DFT results

According to r2SCAN, YPtZn3 (space group Cmcm) has a states at the Fermi level of 0.51 per eV per atom.
At the r2SCAN level, Ca2Pd3Sn (space group R-3m) shows a colour CIELAB (L*) of 84, a colour CIELAB (a*) of -2, a colour CIELAB (b*) of 13 and a colour CIELAB (C*) of 13.